Simulation summary

YMgAu₂ (No. 123) was studied in r2SCAN, where its unscreened free-electron (Drude) plasma energy equals 6.52 eV, its energy of the lowest plasmon mode equals 11.74 eV, its Q_LSP (−ε′/ε″) at 633 nm equals 1.5, its solar absorptance αs (opaque) equals 27 %, its daylight transmission at 10 nm thickness equals 44 % and its hyperbolic window width equals 0.00 eV.
Y₃Ru₂Hg (No. 123) was studied in r2SCAN, where its unscreened free-electron (Drude) plasma energy equals 5.22 eV, its minimum unscreened plasma energy over polarizations equals 5.16 eV, its energy of the lowest plasmon mode equals 12.01 eV, its Q_LSP (−ε′/ε″) at 633 nm equals 0.05, its solar absorptance αs (opaque) equals 42 % and its daylight transmission at 10 nm thickness equals 31 %.